Simulation summary

Ba2 Ni3 O7 Y1 (Pmmm); PBE+U; net spin moment 0.39 μ_B/atom
C2 Nb3 (P63/mmc); DFT-PBEsol; mean atomic volume 13.1 A^3/atom